Formula & Space group & Method & Remark & top zone-centre optical mode [cm-1] \\
\hline
CdZn$_{3}$Te$_{4}$ & P-43m, #215 & PBEsol & without LO-TO splitting & 177 \\